First-principles data

## Cu3Fe in Fm-3m, cubic
MACE-MPA-0 (machine-learned potential) results
single-crystal elastic constant C11: 148.0 GPa
single-crystal elastic constant C12: 153.7 GPa
single-crystal elastic constant C44: 103.8 GPa

## delta-titanium(II) hydride in Fm-3m, cubic
r2SCAN results
remark: doubtful: the cell is unstable against strain in DFT
single-crystal elastic constant C11: 104.4 GPa
single-crystal elastic constant C12: 171.2 GPa
single-crystal elastic constant C44: -37.95 GPa